{"compound": "InSbTe3", "space_group": "R3m", "method": "PBE+D3(BJ)", "remark": "doubtful", "DOS within ~0.2 eV of EF [states/eV per atom]": 0.156}
{"compound": "tetragonal MnCuAl4", "space_group": "I422, tetragonal", "method": "DFT (LDA)", "DOS within ~0.4 eV of EF [states/eV per atom]": 0.481, "spin polarization around the Fermi energy [%]": 26.12, "largest local spin magnetic moment μ_spin [μB]": 0.928}